Computed values

Q: What does r2SCAN give for Nb2ZnSr3O9 [P-3m1]?
A: The formation energy is -3.00 eV/atom.

Task: estimate the r2SCAN+rVV10 result for Ni3Cs2S4 [P6_3/mmc].
Answer: formation energy -0.91 eV/atom

Q: What does r2SCAN give for Li4CaB2O6 [Pnnm]?
A: The formation energy is -2.63 eV/atom.

Task: estimate the r2SCAN result for Be2Sm2GeO7 [P-42_1m].
Answer: formation energy -3.11 eV/atom